Calculated properties

formula; symmetry; theory; remark; energy of formation [eV/atom]
CaPd2SiP; I4mm; GGA-PBEsol; -; -0.91
NaLiGaSbS4; #10; GGA-PBEsol; -; -0.79
UNi2Ge2; I4/mmm; PET-OMat-S (machine-learned potential); not the ground state; -0.39
In2Se (indium(I) selenide); #12; HSE; doubtful: it includes the strain energy of another functional's geometry; -0.32
Ba5Mg; P4/mmm; r2SCAN+SOC; -; 0.01
HgIn4P4S; #160; HSE; doubtful: it includes the strain energy of another functional's geometry; -0.32
LaRu2GeSi; #107; RPA@r2SCAN; doubtful: it includes the strain energy of another functional's geometry; -0.75
AgInVF6; #216; SCAN; doubtful: it includes the strain energy of another functional's geometry; -2.37